Computed values

AgInSeS [No. 7], SL with (m, n) = (2, 2) by r²SCAN -> mean distance from Se to its 4 nearest neighbours 2.651 Å, mean distance from S to its 4 nearest neighbours 2.531 Å
Ag<sub>2</sub>Sb<sub>2</sub>TeSe [No. 26], SL with (m, n) = (1, 1) by r²SCAN -> mean distance from Se to its 4 nearest neighbours 2.627 Å
Ir2Sn2SeS [Pc], 2 + 2 superlattice by HSE06 -> mean distance from Se to its 4 nearest neighbours 2.511 Å, mean distance from S to its 4 nearest neighbours 2.450 Å